Computed values

1. bare W(110), reaction Hf(NMe2)4 → Hf(NMe2)3* + NMe2* (dissociative adsorption), 1.13 nm² cell: r2SCAN+rVV10 Bader charge of the reacting W atom at the transition state -0.04 e, Bader charge of the reacting Hf atom at the transition state 2.12 e, Bader charge of the reacting N atom at the transition state -1.23 e
2. amorphous WO3 with 4.1 OH per nm² (a model of tungsten's native oxide), reaction HfCpCl3 → Hf(C5H5)Cl2* + Cl* (HfCpCl3 = trichloro(cyclopentadienyl)hafnium), 1.46 nm² cell: r2SCAN+rVV10 (remark: one patch of a glass that a learned potential made) Bader charge of the reacting W atom at the transition state 3.10 e, Bader charge of the reacting O atom at the transition state -1.12 e, Bader charge of the reacting Hf atom at the transition state 2.41 e, Bader charge of the reacting Cl atom at the transition state -0.60 e